DFT results

Task: estimate the DFT (r2SCAN) result for KTi₄C₂O₃ (No. 194).
Answer: net magnetic moment 0.00 μB per atom

Task: estimate the r²SCAN+U result for Mn₇O₆F₂ (No. 8).
Answer: net magnetic moment 0.33 μB per atom

Task: estimate the DFT (r2SCAN) result for CaPt₂Ge₂ (No. 139).
Answer: net magnetic moment 0.00 μB per atom

Q: What does DFT (r2SCAN) give for Tl3PS4 (P63)?
A: The net magnetic moment is 0.00 μB per atom.

Task: estimate the DFT (r2SCAN) result for LiHfSn (No. 194).
Answer: net magnetic moment 0.00 μB per atom

Q: What does DFT-PBE give for PrPt₃Be (No. 99) (remark: 4f moments left out)?
A: The net magnetic moment is 0.00 μB per atom.

Task: estimate the r²SCAN+rVV10 result for Cs2AgAuF6 (P4/mmm) (remark: the magnetic order is undecided).
Answer: net magnetic moment 0.00 μB per atom

Task: estimate the DFT (r2SCAN) result for NiIr (No. 194).
Answer: net magnetic moment 0.71 μB per atom

Task: estimate the DFT (r2SCAN) result for GdTa₂W₂C₅ (No. 166).
Answer: net magnetic moment 0.00 μB per atom

Q: What does r²SCAN+rVV10 give for GdTh₂As₂Te (No. 194) (remark: the magnetic order is undecided)?
A: The net magnetic moment is 0.00 μB per atom.

Q: What does DFT (r2SCAN) give for BaLaMgRuO₆ (No. 216)?
A: The net magnetic moment is 0.00 μB per atom.

Task: estimate the r²SCAN+rVV10 result for Cs2P3 (R-3c).
Answer: net magnetic moment 0.00 μB per atom

Q: What does rev-vdW-DF2 give for TlBiSBr2 (P21/m)?
A: The net magnetic moment is 0.00 μB per atom.

Task: estimate the r²SCAN+rVV10 result for LiTl₂YCl₆ (No. 225).
Answer: net magnetic moment 0.00 μB per atom

Task: estimate the hybrid DFT (HSE06) result for Ba₃Th₂O₇ (No. 139).
Answer: net magnetic moment 0.00 μB per atom

Task: estimate the r²SCAN+rVV10 result for YMnSi (No. 129).
Answer: net magnetic moment 0.00 μB per atom

Task: estimate the DFT-PBE result for La3UGe8 (P-4m2).
Answer: net magnetic moment 0.24 μB per atom

Q: What does r²SCAN+rVV10 give for La₄BiO₄I (No. 59)?
A: The net magnetic moment is 0.00 μB per atom.

Q: What does r²SCAN+D4 give for BiAuF8 (P-1)?
A: The net magnetic moment is 0.00 μB per atom.

Task: estimate the r²SCAN+rVV10 result for Na2ReBr6 (P42/mnm).
Answer: net magnetic moment 0.00 μB per atom

Q: What does DFT (r2SCAN) give for Li₂CrN₂ (No. 137) (remark: the magnetic order is undecided)?
A: The net magnetic moment is 0.40 μB per atom.

Q: What does r²SCAN+rVV10 give for CoF₃ (No. 167)?
A: The net magnetic moment is 0.00 μB per atom.

Task: estimate the r²SCAN+U+rVV10 result for CsCoCl₄ (No. 88).
Answer: net magnetic moment 0.00 μB per atom

Q: What does DFT-PBE give for K₂PbBe₂F₈ (No. 166)?
A: The net magnetic moment is 0.00 μB per atom.